Calculated properties

RbAgCdTe2 in I-4m2 was studied in PET-MAD-S 1.6+D3(BJ) (machine-learned potential), where its B_0 equals 25 GPa.
Within SevenNet-0 (machine-learned potential), CaLaPtCu in Amm2 is found to have a B_0 of 58 GPa.
BaCoSiO₆ in No. 149 was studied in DFT (PBEsol) (remark: not the ground state), where its B_0 equals 112 GPa.
Within MACE-MPA-0+D3(BJ) (machine-learned potential), Mg₂Zn₃Se₃Te₂ in No. 160 is found to have a B_0 of 50 GPa.
Hg4Zn2S3Se3 in P3m1 was studied in DFT (PBEsol), where its B_0 equals 58 GPa.
Within DFT (PBEsol), Al₈P₅Sb₃ in No. 6 is found to have a B_0 of 71 GPa.
Within optB88-vdW, Sc₂InGaS₆ in No. 6 is found to have a B_0 of 29 GPa.
SrAu₂Te₂ in No. 139 was studied in PET-OMAD-S (machine-learned potential), where its B_0 equals 56 GPa.
Hf₂TaS₃Te₃ in No. 156 was studied in r2SCAN+rVV10, where its B_0 equals 33 GPa.
Within MACE-MPA-0 (machine-learned potential), SrInGaSnO6 in R3 is found to have a B_0 of 125 GPa.
Within DFT (PBEsol), Sr₅CaAg₄Zn₂ in No. 12 is found to have a B_0 of 33 GPa.
Pb₃SnSTe₃ in No. 160 was studied in DFT (PBEsol), where its B_0 equals 49 GPa.